{"compound": "Sc2MnS4", "space_group": "C2/m, #12", "system": "point defect Cl_S (4-fold site), 1 in 16", "method": "r²SCAN", "calculated widest band gap in the vicinity of the Fermi level [eV]": 1.109, "calculated highest occupied to lowest unoccupied eigenvalue gap [eV]": 0.000}
{"compound": "Ba4Sc3O10", "space_group": "I4/mmm, #139", "system": "neutral point defect V_Sc (site 2 of 2), 34-atom cell", "method": "r²SCAN", "DOS near E_F (about ±0.4 eV) [states/eV per atom]": 1.089}
{"compound": "hP12-tungsten diboride", "space_group": "P63/mmc, #194", "system": "point defect Ga_B (site 1 of 3), 3.12% Ga", "method": "r²SCAN", "lattice parameter a [angstrom]": 3.037, "unit cell dimension c [angstrom]": 14.09, "mean distance between the dopant and its 3 nearest neighbours [angstrom]": 1.913, "ΔV_atom/V_atom [%]": 2.622}
{"compound": "BaPd2Bi3", "space_group": "R-3m, #166", "system": "neutral point defect V_Ba, 24-atom cell", "method": "LDA", "DOS near E_F (about ±0.4 eV) [states/eV per atom]": 0.484}